When BaBeUN3 [P21/m, no. 11] is calculated with r²SCAN shifted to the HSE06 gap, the theoretical onset above band gap is 0.11 eV, the onset of direct absorption at 10 per μm is 4.05 eV, the direct absorption at 589 nm is 0.00 per μm and the efficiency of an ideal solar cell 0.5 μm thick by direct absorption is 12.8 %.

When AgCrTiS4 [P2/m] is calculated with r²SCAN shifted to the HSE06 gap, the theoretical onset above band gap is 0.03 eV, the onset of direct absorption at 10 per μm is 1.53 eV, the direct absorption at 589 nm is 33 per μm and the efficiency of an ideal solar cell 0.5 μm thick by direct absorption is 22.6 %.

When Sr2LaAgTe4 [P2/m, no. 10] is calculated with r²SCAN+rVV10 shifted to the HSE06 gap, the theoretical onset above band gap is 1.09 eV, the onset of direct absorption at 10 per μm is 2.67 eV, the direct absorption at 589 nm is 0.24 per μm and the efficiency of an ideal solar cell 0.5 μm thick by direct absorption is 9.0 %.

When Ga2Te5 [Cc, no. 9] is calculated with r²SCAN+rVV10 shifted to the HSE06 gap, the theoretical onset above band gap is 0.11 eV, the onset of direct absorption at 10 per μm is 1.66 eV, the direct absorption at 589 nm is 24 per μm and the efficiency of an ideal solar cell 0.5 μm thick by direct absorption is 29.6 %.